First-principles data

formula; space group; system; theory; remark; result
HfIn2; Cmmm; -; AM05; -; density of states within about 0.2 eV of the Fermi level 0.362 states/eV per atom
TiPd2Au4; C2/m, no. 12; -; mBEEF; -; density of states within about 0.2 eV of the Fermi level 0.482 states/eV per atom
SrMoNiP2; I-4m2, no. 119; -; BLYP; -; density of states within about 0.2 eV of the Fermi level 0.435 states/eV per atom
Sn2Si3C4Ge; Imm2, no. 44; -; r2SCAN+SOC; -; density of states within about 0.2 eV of the Fermi level 0.213 states/eV per atom
SrMg2Zn2; I4/mmm, no. 139; (1 0 0)-oriented surface, 8.8-Å-thick slab; optB88-vdW; -; density of states within about 0.2 eV of the Fermi level 0.707 states/eV per atom
Ti2GeN; R-3m, no. 166; -; DFT-LDA; -; "density of states within about 0.2 eV of the Fermi level 0.649 states/eV per atom; mean Fermi velocity 3.934 10⁵ m/s"
VNi; -; (110) film, around 9 Å thick, {100} surface in the parent cubic setting, substitutional Pt on the outermost Ni sites; HSE06 hybrid DFT; -; density of states within about 0.2 eV of the Fermi level 0.769 states/eV per atom
BaNiGe2; R-3m; (11-20) surface, 8.1 Å film; DFT-LDA; -; density of states within about 0.2 eV of the Fermi level 0.664 states/eV per atom
SrPtZn; P6_3/mmc, no. 194; (11-20)-oriented surface, 4.3-Å-thick slab; AM05; doubtful; density of states within about 0.2 eV of the Fermi level 0.349 states/eV per atom
SrCu2In5; C2/m, no. 12; -; r2SCAN+SOC; -; density of states within about 0.2 eV of the Fermi level 0.291 states/eV per atom
Pb8Te; I4/mmm; (001) surface, 5.0 Å film; HSEsol; doubtful; density of states within about 0.2 eV of the Fermi level 0.164 states/eV per atom
CV2; Pbcn; (001) surface, 7.5 Å film; HSE06 hybrid DFT; -; density of states within about 0.2 eV of the Fermi level 0.304 states/eV per atom
Ru5Rh; P-6m2, no. 187; (11-20)-oriented surface, 6.7-Å-thick slab; r2SCAN meta-GGA; -; density of states within about 0.2 eV of the Fermi level 1.300 states/eV per atom
Sc2CuGa2; P4/mbm; (100) surface, 9.7 Å film; HSE06 hybrid DFT; -; density of states within about 0.2 eV of the Fermi level 0.514 states/eV per atom
Sn3P4; R-3m, no. 166; (11-20)-oriented surface, 10.2-Å-thick slab; r2SCAN+D3(BJ)-ATM; -; density of states within about 0.2 eV of the Fermi level 0.222 states/eV per atom
Ru3Ir2NiAl2; -; (110) film, thickness t ≈ 8 Å (ordered-cell indices); r2SCAN meta-GGA; -; density of states within about 0.2 eV of the Fermi level 0.986 states/eV per atom